First-principles data

## Ti₄InN (P2₁/m, No. 11), Cd replacing In (Cd_In), 1 of 4 replaced
PBEsol results
density of states within about 0.4 eV of the Fermi level: 0.876 states/eV per atom

## Zr₃TaWC₅ (Cm, No. 8), neutral Ta-on-Zr antisite defect (Ta_Zr) (site 3 of 3), 30-site supercell
r2SCAN results
density of states within about 0.4 eV of the Fermi level: 0.256 states/eV per atom